Within HSE06-D3(BJ)//r2SCAN+rVV10, the reaction Ru(tmm)(CO)3 → Ru(tmm)(CO)2* + CO (Ru(tmm)(CO)3 = tricarbonyl(trimethylenemethane)ruthenium) at a full inhibitor layer of butylphosphonic acid (bound by BuPO3H2 + OH* → PC4H10O3* + H2O; 3.4 per nm²) on amorphous MoO3 with 4.1 OH/nm² (model of the native oxide on Mo) (lateral cell area: 1.46 nm²) (remark: not checked against measurements; from a constrained structure, not a true saddle; one patch of a glass that a learned potential made) is found to have an E_TS relative to the separated reactants of 1.99 eV, an E_a from the adsorbed state of 2.51 eV and a shift of the transition-state energy by the inhibitor, inhibited less uninhibited surface, each at its best site of 0.96 eV.
The reaction Ru(tmm)(CO)3 → Ru(tmm)(CO)2* + CO (Ru(tmm)(CO)3 = tricarbonyl(trimethylenemethane)ruthenium) at a full inhibitor layer of phenol (bound by phenol + OH* → C6H5O* + H2O; 4.1 per nm²), less one molecule per cell, on amorphous SiO2 with 4.1 OH per nm² (1.45 nm² cell) was studied in optB88-vdW//r2SCAN+rVV10 (remark: not checked against measurements; from a constrained structure, not a true saddle; one patch of a glass that a learned potential made; the constraint may raise the top; the slab has a lower form), where its E_TS relative to the separated reactants equals 1.98 eV, its E_a from the adsorbed state equals 2.78 eV and its shift of the transition-state energy by the inhibitor, inhibited less uninhibited surface, each at its best site equals 1.27 eV.
Within transition-state theory on optB88-vdW//r2SCAN+rVV10, the reaction [C2H3O2]* + WF6 → F* + [C2H3O2]WF5* at a full inhibitor layer of acetic acid (bound by AcOH → C2H3O2* + ½ H2; 7.4 per nm²), less one molecule per cell, on clean (110) facet of W (cell footprint 1.48 nm², gas pressure set to 10 Pa) (remark: not checked against measurements; a higher saddle may lie on the way; an unconfirmed saddle; with estimated vibrations) is found to have a lg(k_rev/s⁻¹), T = 400 °C of -1.1.
(cyclopentadienyl)tris(dimethylamido)zirconium adsorbed on a full inhibitor layer of aniline (bound by aniline → C6H6N* + ½ H2; 4.5 per nm²), less one molecule per cell, on bare (100) face of TiN (lateral cell area: 1.78 nm²) was studied in transition-state theory on optB88-vdW//r2SCAN+rVV10 (remark: not checked against measurements; with estimated vibrations), where its k_B T² d ln k_des/dT for molecular desorption at 250 °C equals 0.92 eV, its log10 of the molecular desorption rate constant in s⁻¹ at 150 °C equals 8.0, its log10 of the molecular desorption rate constant in s⁻¹ at 250 °C equals 10.1 and its log10 of the molecular desorption rate constant in s⁻¹ at 350 °C equals 11.5.